PBE gives Co2TaSn in I4/mmm a largest atomic magnetic moment of 0.75 μ_B, a saturation magnetization of 0.28 T, an absolute value of the spin polarization at EF of 28 % and a lowest energy among non-FM spin configurations, referenced to FM of 18 meV per magnetic atom.

PBE predicts that LiPuSb in P6_3/mmc has a largest atomic magnetic moment of 5.40 μ_B, a saturation magnetization of 0.99 T, an absolute value of the spin polarization at EF of 94 % and a lowest energy among non-FM spin configurations, referenced to FM of 121 meV per magnetic atom.

r2SCAN gives TiVN2 in R-3m a largest atomic magnetic moment of 1.40 μ_B, a saturation magnetization of 0.00 T, an absolute value of the spin polarization at EF of 0.0 % and a lowest energy among non-FM spin configurations, referenced to FM of -196.6 meV per magnetic atom.

r2SCAN predicts that RbMn2AsPo in Cmcm has a largest atomic magnetic moment of 4.08 μ_B, a saturation magnetization of 0.00 T and a lowest energy among non-FM spin configurations, referenced to FM of -361 meV per magnetic atom.

When CrS (C2/c) is measured, the ordered moment is 3.4 μB (for Cr, 77 K). r2SCAN gives monoclinic CrS a largest atomic magnetic moment of 3.31 μ_B, a saturation magnetization of 0.00 T and a lowest energy among non-FM spin configurations, referenced to FM of -103.8 meV per magnetic atom.

r²SCAN+U+rVV10 predicts that Zn2CoMnO4 in Pc has a largest atomic magnetic moment of 3.96 μ_B, a saturation magnetization of 0.00 T and a lowest energy among non-FM spin configurations, referenced to FM of -99 meV per magnetic atom.

r2SCAN predicts that Ni3Pd5 in P4/mmm has a largest atomic magnetic moment of 1.05 μ_B, a saturation magnetization of 0.47 T, an absolute value of the spin polarization at EF of 75 % and a lowest energy among non-FM spin configurations, referenced to FM of 47 meV per magnetic atom.

r2SCAN gives Mn6Co11Ga15 in R-3m (remark: the magnetic order is undecided) a largest atomic magnetic moment of 3.83 μ_B, a saturation magnetization of 0.00 T, an absolute value of the spin polarization at EF of 0.0 % and a lowest energy among non-FM spin configurations, referenced to FM of -12.4 meV per magnetic atom.

r²SCAN+U gives Cs3Co3FeO8 in P2 a largest atomic magnetic moment of 3.57 μ_B, a saturation magnetization of 0.00 T and a lowest energy among non-FM spin configurations, referenced to FM of -425.1 meV per magnetic atom.

Experiment gives MnO (Fm-3m) an ordered moment of 5 μB (for Mn, neutron diffraction). r2SCAN predicts that MnO in P21/c has a largest atomic magnetic moment of 3.85 μ_B, a saturation magnetization of 0.00 T and a lowest energy among non-FM spin configurations, referenced to FM of -246 meV per magnetic atom.

r²SCAN+U gives CoTcO3 in R-3 a largest atomic magnetic moment of 2.50 μ_B, a saturation magnetization of 0.00 T and a lowest energy among non-FM spin configurations, referenced to FM of -150 meV per magnetic atom.

r²SCAN+U gives CdNiO2 in R-3m a largest atomic magnetic moment of 1.70 μ_B, a saturation magnetization of 0.00 T and a lowest energy among non-FM spin configurations, referenced to FM of -5 meV per magnetic atom.